Compound; Symmetry; System; Functional; Remark; Top optical phonon [cm⁻¹]
Ni3Sn; I4/mmm; (110) biaxial strain, ε_∥ = -3%, ε_⊥ = 0; PET-MAD-S 1.6 (machine-learned potential); without LO-TO splitting; 297
Cd2Zn4S3Se3; P3m1; (10-10) plane strained biaxially by +1%; PBEsol; without LO-TO splitting; 315